DFT results

According to ωB97M-V//PBE0-D3(BJ), the gas-phase reaction ZrCl3(NMe2) → ZrCl2(NMe2) + Cl (remark: not checked against measurements) has a bond dissociation enthalpy (BDE) at 298 K of 487.5 kJ/mol, a ΔG_rxn at 298 K and 1 bar of 448 kJ/mol, a ΔG_rxn at 500 K and 1 bar of 421 kJ/mol and a ΔG_rxn at 700 K and 1 bar of 394 kJ/mol.

At the r2SCAN-D4//PBE0-D3(BJ) level, the gas-phase reaction SnF4(py) → SnF4 + pyridine (py: pyridine) (remark: not checked against measurements) shows a bond dissociation enthalpy (BDE) at 298 K of 129.2 kJ/mol.

According to PBE0-D3(BJ), the gas-phase reaction B(CF3)Cl2 → B(CF3)Cl + Cl (remark: not checked against measurements) has a bond dissociation enthalpy (BDE) at 298 K of 503.8 kJ/mol and a ΔS of reaction at T = 298 K and p = 1 bar of 142 J/(mol K).

According to ωB97M-V//PBE0-D3(BJ), the gas-phase reaction GeH3(NMe2) → GeH2(NMe2) + H has a bond dissociation enthalpy (BDE) at 298 K of 329.4 kJ/mol, a ΔG_rxn at 298 K and 1 bar of 294 kJ/mol, a ΔG_rxn at 500 K and 1 bar of 270 kJ/mol and a ΔG_rxn at 700 K and 1 bar of 244 kJ/mol.

At the PBE0-D3(BJ) level, the gas-phase reaction Si(NMe2)3(iPr-amd) → Si(NMe2)3 + iPr-amd (iPr-amd: N,N'-diisopropylacetamidinato) (remark: not checked against measurements) shows a bond dissociation enthalpy (BDE) at 298 K of 380.8 kJ/mol and a ΔS of reaction at T = 298 K and p = 1 bar of 248 J/(mol K).

At the PBE0-D3(BJ) level, the gas-phase reaction Pt(allyl)2 → Pt(allyl) + allyl (remark: not checked against measurements) shows a bond dissociation enthalpy (BDE) at 298 K of 389.1 kJ/mol and a ΔS of reaction at T = 298 K and p = 1 bar of 218 J/(mol K).

At the PBE0-D3(BJ) level, the gas-phase reaction AlMe2(NHMe) → AlMe2 + NHMe (remark: not checked against measurements) shows a bond dissociation enthalpy (BDE) at 298 K of 402.6 kJ/mol and a ΔS of reaction at T = 298 K and p = 1 bar of 168 J/(mol K).

According to ωB97M-V//PBE0-D3(BJ), the gas-phase reaction MoCl4(PMe3)2 → MoCl3(PMe3)2 + Cl has a bond dissociation enthalpy (BDE) at 298 K of 306.9 kJ/mol, a ΔG_rxn at 298 K and 1 bar of 267 kJ/mol, a ΔG_rxn at 500 K and 1 bar of 239 kJ/mol and a ΔG_rxn at 700 K and 1 bar of 212 kJ/mol.

According to ωB97M(2)//PBE0-D3(BJ), the gas-phase reaction BMe2(SiCl3) → BMe2 + SiCl3 (remark: not checked against measurements) has a bond dissociation enthalpy (BDE) at 298 K of 377.1 kJ/mol.

According to CCSD(T)//PBE0-D3(BJ), the gas-phase reaction MoCl2(OH)3 → MoCl(OH)3 + Cl has a bond dissociation enthalpy (BDE) at 298 K of 256.0 kJ/mol.

At the r2SCAN-D4//PBE0-D3(BJ) level, the gas-phase reaction TiCl4(NCMe) → TiCl4 + MeCN (NCMe: acetonitrile) (remark: not checked against measurements) shows a bond dissociation enthalpy (BDE) at 298 K of 34.6 kJ/mol.

At the PBE0-D3(BJ) level, the gas-phase reaction Ru(C4H6)(CO)3 → Ru(C4H6)(CO)2 + CO (C4H6: butadiene) (remark: this method missed its lab check) shows a bond dissociation enthalpy (BDE) at 298 K of 178.6 kJ/mol and a ΔS of reaction at T = 298 K and p = 1 bar of 163 J/(mol K).

According to PBE0-D3(BJ), the gas-phase reaction Ga(MeCp)3 → Ga(MeCp)2 + MeCp (remark: not checked against measurements) has a bond dissociation enthalpy (BDE) at 298 K of 235.7 kJ/mol and a ΔS of reaction at T = 298 K and p = 1 bar of 210 J/(mol K).

According to r2SCAN-D4//PBE0-D3(BJ), the gas-phase reaction SeCl(SMe) → SeCl + SMe (remark: not checked against measurements) has a bond dissociation enthalpy (BDE) at 298 K of 240.6 kJ/mol.

According to ωB97M(2)//PBE0-D3(BJ), the gas-phase reaction Ti(NH2)3(NMe2) → Ti(NH2)3 + NMe2 (remark: not checked against measurements) has a bond dissociation enthalpy (BDE) at 298 K of 320.9 kJ/mol.

According to ωB97M(2)//PBE0-D3(BJ), the gas-phase reaction Mn(iPr-fmd)2 → Mn(iPr-fmd) + iPr-fmd (iPr-fmd: N,N'-diisopropylformamidinato) (remark: not checked against measurements) has a bond dissociation enthalpy (BDE) at 298 K of 393.9 kJ/mol.

At the CCSD(T)//PBE0-D3(BJ) level, the gas-phase reaction W(NtBu)2H2 → W(NtBu)2H + H (remark: not checked against measurements) shows a bond dissociation enthalpy (BDE) at 298 K of 340.2 kJ/mol.

According to ωB97M-V//PBE0-D3(BJ), the gas-phase reaction AlH2(NMe2) → AlH2 + NMe2 (remark: not checked against measurements) has a bond dissociation enthalpy (BDE) at 298 K of 405.1 kJ/mol, a ΔG_rxn at 298 K and 1 bar of 351 kJ/mol, a ΔG_rxn at 500 K and 1 bar of 316 kJ/mol and a ΔG_rxn at 700 K and 1 bar of 281 kJ/mol.

According to r2SCAN-D4//PBE0-D3(BJ), the gas-phase reaction WF3Cl3 → WF3Cl2 + Cl has a bond dissociation enthalpy (BDE) at 298 K of 294.8 kJ/mol.

According to r2SCAN-D4//PBE0-D3(BJ), the gas-phase reaction SiCl(OH)3 → SiCl(OH)2 + OH (remark: not checked against measurements) has a bond dissociation enthalpy (BDE) at 298 K of 537.0 kJ/mol.

According to CCSD(T)//PBE0-D3(BJ), the gas-phase reaction Sc(MeCp)3 → Sc(MeCp)2 + MeCp (remark: not checked against measurements) has a bond dissociation enthalpy (BDE) at 298 K of 313.6 kJ/mol.

At the CCSD(T)//PBE0-D3(BJ) level, the gas-phase reaction GeMe3(hfac) → GeMe3 + hfac (hfac: hexafluoroacetylacetonato) (remark: not checked against measurements) shows a bond dissociation enthalpy (BDE) at 298 K of 373.3 kJ/mol.

According to CCSD(T)//PBE0-D3(BJ), the gas-phase reaction Zr(NH2)2(NMe2)2 → Zr(NH2)(NMe2)2 + NH2 (remark: not checked against measurements) has a bond dissociation enthalpy (BDE) at 298 K of 410.1 kJ/mol.

At the r2SCAN-D4//PBE0-D3(BJ) level, the gas-phase reaction ZrI → Zr + I (remark: not checked against measurements; spin-orbit coupling is treated only roughly; a ground state's spin is unsure) shows a bond dissociation enthalpy (BDE) at 298 K of 353.1 kJ/mol.

At the ωB97M(2)//PBE0-D3(BJ) level, the gas-phase reaction Ru(acac)2(CO)2 → Ru(acac)2(CO) + CO (acac: acetylacetonato) (remark: this method missed its lab check) shows a bond dissociation enthalpy (BDE) at 298 K of 173.2 kJ/mol.

At the CCSD(T)//PBE0-D3(BJ) level, the gas-phase reaction CoCp(C2H4)(CO) → CoCp(CO) + C2H4 (remark: a large T1 diagnostic) shows a bond dissociation enthalpy (BDE) at 298 K of 149.0 kJ/mol.

According to CCSD(T)//PBE0-D3(BJ), the gas-phase reaction Cu(acac)(NCMe) → Cu(acac) + MeCN (NCMe: acetonitrile, acac: acetylacetonato) has a bond dissociation enthalpy (BDE) at 298 K of 114.8 kJ/mol.

At the r2SCAN-D4//PBE0-D3(BJ) level, the gas-phase reaction Mg(Me-amd)2 → Mg(Me-amd) + Me-amd (Me-amd: N,N'-dimethylacetamidinato) (remark: not checked against measurements) shows a bond dissociation enthalpy (BDE) at 298 K of 406.4 kJ/mol.

According to ωB97M(2)//PBE0-D3(BJ), the gas-phase reaction BiMe2(SiH3) → BiMe2 + SiH3 (remark: not checked against measurements) has a bond dissociation enthalpy (BDE) at 298 K of 222.5 kJ/mol.

At the ωB97M-V//PBE0-D3(BJ) in PySCF level, the gas-phase reaction MnBr3 → MnBr2 + Br shows a bond dissociation enthalpy (BDE) at 298 K of 88.6 kJ/mol.

At the r2SCAN-D4//PBE0-D3(BJ) level, the gas-phase reaction Ta(iPr)F4 → TaF4 + iPr shows a bond dissociation enthalpy (BDE) at 298 K of 244.1 kJ/mol.

At the r2SCAN-D4//PBE0-D3(BJ) level, the gas-phase reaction Sc(SH)3 → Sc(SH)2 + SH (remark: not checked against measurements) shows a bond dissociation enthalpy (BDE) at 298 K of 387.5 kJ/mol.